formula & space group & case & theory & mean density of states in a window of roughly ±0.4 eV centred on E_F [states/eV per atom] \\
\hline
In2B4PSb5 & P3m1, trigonal & ε_biax = -0.75% in the (0001) plane & HLE17 & 0.323 \\